DFT results

## bare (111)-oriented platinum surface, ordered monolayer of the thiol C2H6S (R-SH → RS* + ½ H2, R = ethyl), 5 molecules per nm², 1 per cell
optB88-vdW on rev-vdW-DF2 geometries results
remark: not checked against measurements
energy change per molecule on reaction of the gas with the uncoated surface (negative if energy is released): -1.55 eV

## clean NiAl(110) surface, ordered monolayer of the sulfonic acid C18H38O3S (R-SO3H → RSO3* + ½ H2, R = octadecyl), 3.46 molecules per nm², 2 per cell
BEEF-vdW on rev-vdW-DF2 geometries results
remark: not checked against measurements
energy change per molecule on reaction of the gas with the uncoated surface (negative if energy is released): -2.71 eV
work function of the bare surface: 4.90 eV

## hydroxylated α-Al2O3(1-102), with 4.1 terminal OH and 4.1 bridging OH per nm², ordered monolayer of the aminosilane C22H49NSi (O-H* + R-SiMe2(NMe2) → O-SiMe2R* + HNMe2, R = octadecyl), 2.05 molecules per nm², 1 per cell
BEEF-vdW on rev-vdW-DF2 geometries results
remark: not checked against measurements
energy change per molecule on reaction of the gas with the uncoated surface (negative if energy is released): -2.17 eV

## bare Al(111), ordered monolayer of the alkyne C10H18 (R-C≡CH → RCC* + ½ H2, R = octyl), 4.84 molecules per nm², 1 per cell
r2SCAN+rVV10 on rev-vdW-DF2 geometries results
remark: not checked against measurements; a thicker slab binds a little more weakly
energy change per molecule on reaction of the gas with the uncoated surface (negative if energy is released): -1.06 eV